First-principles data

According to r²SCAN+rVV10, Sn6Te5Se [C2/m] has a shear modulus of 31.1 GPa, a Young's modulus of 76.7 GPa, a Poisson ratio of 0.23, a density of 6.41 g/cm³, a hydrostatic bulk modulus of 47.7 GPa and a universal anisotropy index of 2.4.